At the r²SCAN+rVV10 level, Bi2 Eu2 S3 Te2 (space group P$\bar{3}$m1, trigonal) shows a density of 6.81 g/cm³, an E$_{coh}$ per atom of 3.96 eV/atom and a N(E$_{F}$) of 0.07 per eV per atom.

At the r²SCAN level, the lithium rhodium oxide Li$_{3}$Rh$_{3}$O$_{8}$ (space group R$\bar{3}$m, rhombohedral) shows a density of 5.10 g/cm³, an energy above the convex hull of competing phases of 43 meV per atom, an E$_{coh}$ per atom of 4.41 eV/atom and a N(E$_{F}$) of 0.38 per eV per atom.

According to r²SCAN, MnCoRuSi (space group F-43m) has a density of 8.46 g/cm³, an energy above the convex hull of competing phases of 67 meV per atom, an E$_{coh}$ per atom of 5.19 eV/atom and a N(E$_{F}$) of 0.40 per eV per atom.

At the r²SCAN level, the rubidium chromium fluoride RbCr$_{2}$F$_{6}$ (space group Fm$\bar{3}$m, cubic) shows a density of 3.93 g/cm³, an E$_{coh}$ per atom of 4.42 eV/atom and a N(E$_{F}$) of 0.254 per eV per atom.

According to r²SCAN, LaMn2N2 (space group I4/mmm) has a density of 7.01 g/cm³, an E$_{coh}$ per atom of 4.66 eV/atom and a N(E$_{F}$) of 0.458 per eV per atom.

According to r²SCAN, UIrIn intermetallic (space group P$\bar{6}$2m, hexagonal) has a density of 14.13 g/cm³, an energy above the convex hull of competing phases of -12 meV per atom, an E$_{coh}$ per atom of 5.56 eV/atom and a N(E$_{F}$) of 0.84 per eV per atom.

At the r²SCAN level, Sc$_{2}$Co$_{2}$Sn intermetallic (space group P4/mbm, tetragonal) (nonmagnetic calculation) shows a density of 6.48 g/cm³, an E$_{coh}$ per atom of 4.41 eV/atom and a N(E$_{F}$) of 0.762 per eV per atom.

At the r²SCAN level, NdMg$_{5}$PdPt$_{2}$ intermetallic (space group Amm2, orthorhombic) shows a density of 7.09 g/cm³ and a N(E$_{F}$) of 0.447 per eV per atom.

At the PBE level, TiW2Al (space group Fm-3m) shows a density of 11.70 g/cm³, an energy above the convex hull of competing phases of 409 meV per atom, an E$_{coh}$ per atom of 6.17 eV/atom and a N(E$_{F}$) of 1.69 per eV per atom.

According to r²SCAN, the calcium molybdenum oxide CaMo$_{2}$O$_{7}$ (space group P$\bar{1}$, triclinic) has a density of 3.60 g/cm³, an energy above the convex hull of competing phases of 54 meV per atom and an E$_{coh}$ per atom of 5.75 eV/atom.

At the r²SCAN+D4 level, Hg7O6Cl2 (space group P-1) shows a density of 9.08 g/cm³.

At the r²SCAN+rVV10 level, K2 O5 S2 (space group P2$_{1}$/m, monoclinic) shows a density of 2.43 g/cm³, an energy above the convex hull of competing phases of 113 meV per atom and an E$_{coh}$ per atom of 4.20 eV/atom. In the lab, it shows a density of 2.3 g/cm³ (298 K).

According to r²SCAN, the titanium molybdenum boride TiMo$_{2}$B$_{6}$ (space group R$\bar{3}$m, rhombohedral) has a density of 6.31 g/cm³, an energy above the convex hull of competing phases of 4 meV per atom, an E$_{coh}$ per atom of 6.57 eV/atom and a N(E$_{F}$) of 0.29 per eV per atom.

At the r²SCAN level, the sodium copper selenide NaCuSe (space group P4/nmm, tetragonal) shows a density of 4.90 g/cm³, an energy above the convex hull of competing phases of 41 meV per atom and an E$_{coh}$ per atom of 3.22 eV/atom.

At the PBE level, Al2 Na2 O7 Sb2 (space group P321, trigonal) shows a density of 3.68 g/cm³ and an E$_{coh}$ per atom of 4.88 eV/atom.

According to r²SCAN+rVV10, the molybdenum chloride MoCl$_{3}$ (space group P6$_{3}$/mcm, hexagonal) has a density of 3.43 g/cm³ and an E$_{coh}$ per atom of 3.74 eV/atom. When MoCl3 (monoclinic) is measured, the density is 3.74 g/cm³ (298 K).